Calculations on the (Ti_{Si}–Be_{Si}) defect complex in 4H-SiC (P63mc) (4H polytype, charge -1, spin 1/2, on the hexagonal site of Si and the quasi-cubic site of Si, about C1 symmetry, nucleus: Si with 4 C at 1.86 to 1.90 Å, 1.86 Å from the atom with the most spin, the 2nd highest in isotropic coupling's size of 3 such) with DD-PBE0 on HSE06 geometries (remark: the isotropic part lacks core polarization) yield a Fermi-contact hyperfine coupling a for silicon-29 of 23.2 MHz and a ²⁹Si dipolar hyperfine coupling T (A∥ = a_iso + 2T) of 0.57 MHz.

Calculations on Cu_{i} in Si (charge 0, spin 1/2, about Td symmetry, nucleus: Si with 4 Si at 2.35 to 2.36 Å, 9.73 Å from the atom with the most spin, mean of 12 alike) with hybrid DFT (HSE06) (remark: probably depends on the cell's size; the isotropic part lacks core polarization) yield a Fermi-contact hyperfine coupling a for silicon-29 of -3.49 MHz and a ²⁹Si dipolar hyperfine coupling T (A∥ = a_iso + 2T) of -0.28 MHz.

With DD-PBE0 on HSE06 geometries, we obtain for the (K_{i}–Ga_{Si}) defect complex in low quartz (SiO2) (charge +1, spin 1/2, about C1 symmetry, nucleus: Si with 4 O at 1.59 to 1.63 Å, 3.89 Å from the atom with the most spin) (remark: HSE06, which gave the structure, may spread the hole too far; the isotropic part lacks core polarization) a Fermi-contact hyperfine coupling a for silicon-29 of 0.72 MHz and a ²⁹Si dipolar hyperfine coupling T (A∥ = a_iso + 2T) of -0.46 MHz.

With hybrid DFT (HSE06), we obtain for the (Ti_{Si}–C_{Si}) defect complex in β-Si3N4 (charge -1, spin 1/2, about Cs symmetry, nucleus: Si with 4 N at 1.67 to 1.75 Å, 3.01 Å from the atom with the most spin, mean of 2 alike) (remark: the isotropic part lacks core polarization) a Fermi-contact hyperfine coupling a for silicon-29 of -17.6 MHz and a ²⁹Si dipolar hyperfine coupling T (A∥ = a_iso + 2T) of -1.40 MHz.

Calculations on Cr_{i} in zinc-blende Si0.5Ge0.5 (an ordered alloy, charge +1, spin 5/2, about Td symmetry, nucleus: Si with 4 Ge at 2.39 to 2.47 Å and 1 Cr at 2.51 Å, 2.51 Å from the atom with the most spin, mean of 4 alike) with hybrid DFT (HSE06) (remark: the isotropic part lacks core polarization) yield a Fermi-contact hyperfine coupling a for silicon-29 of 8.86 MHz and a ²⁹Si dipolar hyperfine coupling T (A∥ = a_iso + 2T) of 0.42 MHz.

With DD-PBE0 on HSE06 geometries, we obtain for the (P_{Si}–F_{O}) defect complex in tetragonal ZrSiO4 (I41/amd) (charge -1, spin 1/2, about C1 symmetry, nucleus: Si with 4 O at 1.60 to 1.63 Å, 3.65 Å from the atom with the most spin) (remark: this charge is never the stable one; the isotropic part lacks core polarization) a Fermi-contact hyperfine coupling a for silicon-29 of -10.2 MHz and a ²⁹Si dipolar hyperfine coupling T (A∥ = a_iso + 2T) of -0.56 MHz.

With PBEsol on HSE06 geometries, we obtain for the (V_{B}–Si_{B}) defect complex in h-BN (at the measured lattice, charge -3, spin 1/2, about C1 symmetry, nucleus: Si with 3 N at 1.69 to 1.80 Å, part of the defect and with the most spin) (remark: the isotropic part lacks core polarization) a Fermi-contact hyperfine coupling a for silicon-29 of -642 MHz and a ²⁹Si dipolar hyperfine coupling T (A∥ = a_iso + 2T) of -53.4 MHz.

Calculations on Mn_{Si} in sinoite (Si2N2O) (charge -1, spin 2, about C1 symmetry, nucleus: Si with 1 O at 1.64 Å and 3 N at 1.68 to 1.74 Å, 3.16 Å from the atom with the most spin) with r²SCAN on HSE06 geometries (remark: the isotropic part lacks core polarization) yield a Fermi-contact hyperfine coupling a for silicon-29 of -4.99 MHz and a ²⁹Si dipolar hyperfine coupling T (A∥ = a_iso + 2T) of -0.59 MHz.